1. CaHgPH in P6_3mc, hexagonal: PBEsol crystallographic density Dx 6.160 g/cm³, mean distance to the closest neighbouring atom 2.176 Å, a 4.217 Å, lattice constant c 9.543 Å, average first-shell bond length around the Hg site 1.822 Å
2. GaBPAs in Pmm2: HSE06 crystallographic density Dx 4.636 g/cm³, mean distance to the closest neighbouring atom 2.144 Å, a 3.540 Å, lattice constant b 3.587 Å, lattice constant c 5.258 Å, B-site bond length averaged over the 4 nearest neighbours 2.100 Å